Calculations on the (011) surface of DyMnFe [Imma] with r2SCAN yield a work function φ of 2.83 eV.
Calculations on the rhombohedral ZrFe₆Ge₄ (022̄1) surface [R3̄m, rhombohedral] with r2SCAN yield a work function φ of 4.46 eV.
Calculations on the tetragonal HfMoN (001) surface [P4/nmm, tetragonal] with r2SCAN yield a work function φ of 2.95 eV.
With r2SCAN, we obtain for the (101) surface of Sr2Pd5Sb3 [Ibam] a work function φ of 4.03 eV.
Calculations on the monoclinic Zr₂NiP (100) surface [P2₁/m, monoclinic] (treated as non-magnetic) with r2SCAN yield a work function φ of 4.05 eV.
With r2SCAN, we obtain for the tetragonal YIr₂B₂C (112) surface [I4/mmm, tetragonal] a work function φ of 4.52 eV.
Calculations on the orthorhombic Sr₂Au₃Bi (111) surface [Fmmm, orthorhombic] with r2SCAN yield a work function φ of 3.72 eV.
With r2SCAN, we obtain for the orthorhombic TaMn₂B₄ (001) surface [Immm, orthorhombic] a work function φ of 3.40 eV.
With r2SCAN, we obtain for the orthorhombic BaHgIn (010) surface [Imm2, orthorhombic] a work function φ of 1.99 eV.
With r2SCAN, we obtain for the orthorhombic TiTa₂Mo (112) surface [Immm, orthorhombic] a work function φ of 4.71 eV.
With r2SCAN, we obtain for the orthorhombic Sc₂SiS (010) surface [Cmcm, orthorhombic] a work function φ of 3.25 eV.
Calculations on the monoclinic PdTe₅ (011) surface [P2/m, monoclinic] with r2SCAN+rVV10 yield a work function φ of 4.80 eV.